Computed values

gaseous V(NtBu)I3 (name: (tert-butylimido)triiodovanadium) was studied in ωB97M-V without VV10//ωB97X-D3(BJ), where its permanent dipole moment (PDM) equals 3.97 D.